When CdIn2SiO6 (R-3) is calculated with HSE06, the volume is 11.3 Å³ per atom.
When Al₂Ga₂P₃As (No. 156) is calculated with r²SCAN, the volume is 21.0 Å³ per atom.
When AlZnLa (No. 12) is calculated with r²SCAN, the avg. NN distance at the Zn site (7 neighbors) is 2.806 Å.
When Cu₂YAs₂ (No. 164) is calculated with OFR2, the volume is 18.2 Å³ per atom.
When PbCuSc (No. 216) is calculated with r²SCAN, the lowest zone-centre optic mode frequency (negative when imaginary) is 159.5 cm⁻¹.
We ran HSE06 on SnC₇ (No. 215) (remark: doubtful: it includes the strain energy of another functional's geometry) and found that its enthalpy of formation is 1.39 eV atom⁻¹.
We ran TM on GaHgBr (No. 156) (at the lattice parameters of HgGaCl) and found that its near-Fermi-level density of states (DOS, window half-width ≈ 0.2 eV) is 0.042 states/eV per atom.
When TlAuScLi (No. 216) is calculated with PBEsol on HSE06 bands with spin–orbit coupling, the orientation-averaged electron mobility at 300 K is 121.3 cm²/Vs and the isotropically averaged hole mobility (T = 300 K) is 233.8 cm²/Vs.
When AlAuSr₂ (No. 160) is calculated with PBEsol (remark: without LO-TO splitting), the highest phonon wavenumber at q = 0 (without LO–TO splitting) is 265 cm⁻¹.
We ran LDA on GaYGe₂ (No. 123) and found that its elastic stiffness constant C33 is 116.0 GPa, its elastic stiffness constant C44 is 45.81 GPa, its Poisson's ratio (Hill) is 0.303, its isotropic aggregate VP is 4.458 km/s, its aggregate shear-wave velocity VS is 2.368 km/s and its Debye temperature ΘD from the average sound velocity is 297.5 K.
When KCsTeBr₄I₂ (No. 119) is calculated with HSE06, the calculated bandgap energy is 2.22 eV.
When RhCsSe₂ (No. 164) is calculated with HSE06, the calculated direct band gap is 2.141 eV.
We ran LDA on Hg₃MgS₄ (No. 156) and found that its bulk modulus B0 is 65 GPa.
We ran HSE06 on AuAg₂ (No. 139) (+1% (001) biaxial strain) and found that its near-Fermi-level density of states (DOS, window half-width ≈ 0.2 eV) is 0.205 states/eV per atom, its avg. Fermi velocity vF is 13.87 10⁵ m/s, its strain energy is 1.121 meV per atom and its mean in-plane stress σ∥ (positive = tensile) is 1.101 GPa.
When GaInCuAuTe₃Se (No. 1) is calculated with r²SCAN, the volume is 28.8 Å³ per atom.
We ran PBEsol on LaCoNiB2 (I-4m2) and found that its ρ(300 K) is 15.9 uOhm cm.
When AgZnAsSe4 (I-4) is calculated with PBEsol, the calculated bandgap energy is 0.58 eV.
We ran HISS+SOC on Au2InGaSe4 (I-4) and found that its calculated direct band gap is 0.431 eV and its directionally averaged hole effective mass (harmonic mean) is 0.123 mₑ.
When RhBaCl₆ (No. 166) is calculated with SevenNet-l3i5 (machine-learned potential) (remark: without LO-TO splitting), the highest phonon wavenumber at q = 0 (without LO–TO splitting) is 309 cm⁻¹.
We ran PET-MAD-S 1.6 (machine-learned potential) on ScLaP₂ (No. 123) and found that its bulk modulus B0 is 76 GPa.
When YLaO₃ (No. 74) is calculated with PBEsol, the G_Hill is 58.32 GPa, the VRH Young's modulus is 153.1 GPa, the Poisson's ratio (Hill) is 0.313, the isotropic aggregate VP is 5.949 km/s and the aggregate shear-wave velocity VS is 3.104 km/s.
We ran r2SCAN+rVV10 on InFeF₆ (No. 148) (remark: not the ground state; doubtful) and found that its directionally averaged hole effective mass (harmonic mean) is 2.321 mₑ.
When Al₄Pd₃Ir (No. 123) is calculated with PBEsol+SOC, the near-Fermi-level density of states (DOS, window half-width ≈ 0.2 eV) is 0.285 states/eV per atom.
When AlCoTi (No. 107) (-1.5% uniaxial deformation along [001]) is calculated with PBEsol, the ρ(300 K) is 42.7 uOhm cm.